Calculated properties

Task: estimate the r2SCAN meta-GGA result for CsCl-type RuSi (Pm-3m, #221).
Answer: α_V/3 at 100 K 3.9 ppm/K, α_V/3 at 200 K 7.2 ppm/K, α_V/3 at 300 K 8.3 ppm/K, α_V/3 at 400 K 8.8 ppm/K, α_V/3 at 500 K 9.0 ppm/K and α_V/3 at 700 K 9.2 ppm/K

Q: What does r2SCAN meta-GGA give for SnMgAg2S4 (I-4, #82)?
A: The α_V/3 at 1000 K is 6.8 ppm/K and the α_V/3 at 1300 K is 6.8 ppm/K.

Q: What does r2SCAN meta-GGA give for GaBe2CuSe4 (I-42m, #121)?
A: The α_V/3 at 100 K is 3.6 ppm/K, the α_V/3 at 200 K is 7.2 ppm/K, the α_V/3 at 300 K is 8.7 ppm/K, the α_V/3 at 400 K is 9.4 ppm/K, the α_V/3 at 500 K is 9.7 ppm/K and the α_V/3 at 700 K is 10.1 ppm/K.

Task: estimate the r2SCAN meta-GGA result for Zn3Ni2Si (Fd-3m, #227).
Answer: α_V/3 at 1000 K 15.2 ppm/K

Q: What does r2SCAN meta-GGA give for theta-TaN (P-6m2, #187)?
A: The α_V/3 at 1000 K is 5.6 ppm/K and the α_V/3 at 1300 K is 5.7 ppm/K.

Q: What does r2SCAN+U give for VCa5O6 (C2/m, #12)?
A: The α_V/3 at 100 K is 4.0 ppm/K, the α_V/3 at 200 K is 9.1 ppm/K, the α_V/3 at 300 K is 11.1 ppm/K, the α_V/3 at 400 K is 11.9 ppm/K, the α_V/3 at 500 K is 12.4 ppm/K and the α_V/3 at 700 K is 12.8 ppm/K.

Q: What does r2SCAN+rVV10 give for zinc-blende InAs?
A: The α_V/3 at 1000 K is 5.4 ppm/K and the α_V/3 at 1300 K is 5.4 ppm/K.

Task: estimate the r2SCAN meta-GGA result for scheelite-type HfGeO4.
Answer: α_V/3 at 100 K 1.7 ppm/K, α_V/3 at 200 K 3.5 ppm/K, α_V/3 at 300 K 4.7 ppm/K, α_V/3 at 400 K 5.4 ppm/K, α_V/3 at 500 K 5.8 ppm/K and α_V/3 at 700 K 6.2 ppm/K

Task: estimate the r2SCAN+rVV10 result for cubic InP (F-43m, #216).
Answer: α_V/3 at 1000 K 5.2 ppm/K and α_V/3 at 1300 K 5.2 ppm/K

Q: What does r2SCAN meta-GGA give for Ga4As3P (P-43m, #215)?
A: The α_V/3 at 1000 K is 7.0 ppm/K and the α_V/3 at 1300 K is 7.1 ppm/K.

Task: estimate the r2SCAN+rVV10 result for 2H-WS2 (P63/mmc, #194).
Answer: α_V/3 at 1000 K 7.7 ppm/K and α_V/3 at 1300 K 7.7 ppm/K

Task: estimate the r2SCAN meta-GGA result for h-InYO3.
Answer: α_V/3 at 1000 K 8.4 ppm/K and α_V/3 at 1300 K 8.5 ppm/K

Task: estimate the r2SCAN meta-GGA result for Ba3Si6O12N2 (P-3).
Answer: α_V/3 at 100 K 6.1 ppm/K, α_V/3 at 200 K 8.2 ppm/K, α_V/3 at 300 K 9.1 ppm/K, α_V/3 at 400 K 9.7 ppm/K, α_V/3 at 500 K 10.1 ppm/K and α_V/3 at 700 K 10.5 ppm/K

Q: What does r2SCAN meta-GGA give for CaRh2Ge2 (I4/mmm)?
A: The α_V/3 at 1000 K is 11.1 ppm/K and the α_V/3 at 1300 K is 11.2 ppm/K.

Task: estimate the r2SCAN meta-GGA result for NbRh3 (Pm-3m).
Answer: α_V/3 at 100 K 5.1 ppm/K, α_V/3 at 200 K 7.3 ppm/K, α_V/3 at 300 K 7.9 ppm/K, α_V/3 at 400 K 8.1 ppm/K, α_V/3 at 500 K 8.3 ppm/K and α_V/3 at 700 K 8.4 ppm/K

Task: estimate the r2SCAN meta-GGA result for α-V2Zn2O7.
Answer: α_V/3 at 1000 K 3.1 ppm/K and α_V/3 at 1300 K 3.2 ppm/K

Task: estimate the r2SCAN meta-GGA result for Ga2Mo2C (P63/mmc, #194).
Answer: α_V/3 at 1000 K 8.9 ppm/K and α_V/3 at 1300 K 9.0 ppm/K

Q: What does r2SCAN meta-GGA give for zircon-type VLuO4 (I41/amd, #141)?
A: The α_V/3 at 1000 K is 5.2 ppm/K and the α_V/3 at 1300 K is 5.3 ppm/K.

Task: estimate the r2SCAN meta-GGA result for Al2Nb3C (P4132, #213).
Answer: α_V/3 at 100 K 2.9 ppm/K, α_V/3 at 200 K 5.3 ppm/K, α_V/3 at 300 K 6.3 ppm/K, α_V/3 at 400 K 6.8 ppm/K, α_V/3 at 500 K 7.1 ppm/K and α_V/3 at 700 K 7.3 ppm/K

Task: estimate the r2SCAN meta-GGA result for Sc2GeSe (R-3m, #166).
Answer: α_V/3 at 1000 K 12.5 ppm/K and α_V/3 at 1300 K 12.4 ppm/K

Task: estimate the r2SCAN meta-GGA result for CuAu-ordered AlGaN2 (P-4m2, #115).
Answer: α_V/3 at 200 K 2.0 ppm/K, α_V/3 at 300 K 3.4 ppm/K, α_V/3 at 400 K 4.3 ppm/K, α_V/3 at 500 K 4.9 ppm/K, α_V/3 at 700 K 5.4 ppm/K and α_V/3 at 1000 K 5.8 ppm/K

Q: What does r2SCAN meta-GGA give for ZnTi2N (P63/mmc, #194)?
A: The α_V/3 at 1000 K is 9.6 ppm/K and the α_V/3 at 1300 K is 9.7 ppm/K.

Q: What does r2SCAN meta-GGA give for PdNiGe (P4/nmm, #129)?
A: The α_V/3 at 100 K is 8.3 ppm/K, the α_V/3 at 200 K is 11.3 ppm/K, the α_V/3 at 300 K is 12.2 ppm/K, the α_V/3 at 400 K is 12.5 ppm/K, the α_V/3 at 500 K is 12.7 ppm/K and the α_V/3 at 700 K is 12.8 ppm/K.

Q: What does r2SCAN meta-GGA give for MgB9N (R-3m)?
A: The α_V/3 at 1000 K is 8.0 ppm/K and the α_V/3 at 1300 K is 8.3 ppm/K.